Calculated properties

crystal; space group; case; experimental value; theory; result
GdAsSO2; Cm; -; -; PBEsol; "density 5.751 g/cm³; mean distance to the nearest neighbour 2.015 Å; lattice constant a 8.505 Å; lattice constant b 9.004 Å; lattice constant c 4.470 Å; β of the conventional cell 92.05 °"
Cu4Cd3PbBi4; No. 215; -; -; r2SCAN; "density 9.658 g/cm³; mean distance to the nearest neighbour 2.818 Å; lattice constant a 6.550 Å; mean distance from the Pb site to its 4 nearest neighbours 2.892 Å"
BaCa2Ag2Ga2; No. 166; -; -; r2SCAN; "density 4.762 g/cm³; mean distance to the nearest neighbour 2.929 Å; lattice constant a 4.641 Å; lattice constant c 32.11 Å; mean distance from the Ag site to its 3 nearest neighbours 2.682 Å"
CuGaTe2; Pm; -; CuGaTe2 (chalcopyrite, I-42d): density = 5.99 g/cm³; rev-vdW-DF2; "density 6.247 g/cm³; mean distance to the nearest neighbour 2.664 Å; lattice constant a 4.191 Å; lattice constant b 4.153 Å; lattice constant c 5.937 Å; β of the conventional cell 92.22 °"
Na2YLaTe4; P2/m; -; -; PBEsol; "density 5.072 g/cm³; mean distance to the nearest neighbour 3.127 Å; lattice constant a 7.745 Å; lattice constant b 4.472 Å; lattice constant c 7.849 Å; β of the conventional cell 109.2 °"
hollandite TiO2; No. 87; -; density = 3.46 g/cm³ (hollandite TiO2(H)), a = 10.161, c = 2.97 Å (hollandite TiO2(H)); r2SCAN; "density 3.436 g/cm³; mean distance to the nearest neighbour 1.897 Å; lattice constant a 10.20 Å; lattice constant c 2.967 Å; mean distance from the Ti site to its 6 nearest neighbours 1.969 Å"
Fe4Co3Pt2; No. 44; -; -; PBEsol; "density 12.11 g/cm³; mean distance to the nearest neighbour 2.503 Å; lattice constant a 3.618 Å; lattice constant b 7.750 Å; lattice constant c 7.734 Å; mean distance from the Co site to its 12 nearest neighbours 2.554 Å"
Hf3Zr2WN6; No. 156; -; -; r2SCAN; "density 11.89 g/cm³; mean distance to the nearest neighbour 2.225 Å; lattice constant a 3.101 Å; lattice constant c 16.54 Å; mean distance from the W site to its 6 nearest neighbours 2.193 Å"
Cs2AgAuS2; No. 187; P-6m2 ordering, 50% unlike pairs; -; PBEsol; "density 6.261 g/cm³; mean distance to the nearest neighbour 2.852 Å; lattice constant a 8.615 Å; lattice constant c 10.48 Å"
Ge6O; P-31m; -; -; r2SCAN; "density 6.184 g/cm³; mean distance to the nearest neighbour 2.355 Å; lattice constant a 5.392 Å; lattice constant c 4.817 Å; mean distance from the Ge site to its first shell of neighbours 2.355 Å"
SbAlPAs; No. 109; -; -; r2SCAN; "density 5.198 g/cm³; mean distance to the nearest neighbour 2.619 Å; lattice constant a 5.473 Å; lattice constant c 10.86 Å; mean distance from the Sb site to its 6 nearest neighbours 2.773 Å"
Fe8MnNi; P3m1; -; -; r2SCAN; "density 7.585 g/cm³; mean distance to the nearest neighbour 2.550 Å; lattice constant a 2.563 Å; lattice constant c 21.57 Å; mean distance from the Mn site to its 12 nearest neighbours 2.580 Å"